DFT results

With TASK on r2SCAN+rVV10 geometries, we obtain for a shorted capacitor of wurtzite AlN (0001) between Pt(111) electrodes (8 cation planes thick, fcc Pt strained to fit the film, abrupt single-domain model, with 1 N removed and 1 O added for each outermost cation at its top interface, polarized away from the top interface) (remark: not checked against measurements; an electrode reconstructed) a through-thickness electric field in the film (positive along P, negative against it) of 4.8 MV/cm.
With r2SCAN+rVV10, we obtain for the band of the O-H stretch of hydrogen-bonded OH bonded to Si (one mode per cell) at the reacting site after the step O-H* + O-HfI3* → (O)2HfI2* + HI (earlier: HfI4 binds at O-H and loses I as HI) on a-SiO2 with 4.1 surface OH sites per nm² (A_cell = 1.5 nm²) (remark: not checked against measurements; one small patch, and a learned potential made the glass; the product may have lower forms) an integrated IR absorption intensity per cell, polarised along the surface normal of 1.3 km/mol.
Calculations on a C atom (bonded to O and 2 C) of intact adsorbed hexafluoroacetylacetone (enol) on clean GaAs(110) slab (coverage 0.74 × 10¹⁴ cm⁻²) with PBEsol ΔSCF on r2SCAN+rVV10 geometries (remark: its lab check passed, but had no case like this; less sure, as electrons probably drifted into a level that the hole pulls down) yield an EB(C 1s) (adsorbate-free surface E_vac = 0, calibrated to one experimental line) of 291.19 eV.
Calculations on hydroxylated monoclinic ZrO2(001), with 7.5 bridging OH per nm², after replacing 5.6 OH per nm² by Br (1.07 nm² cell) with r2SCAN+rVV10 yield a number of back bonds broken in the simulation cell of 0.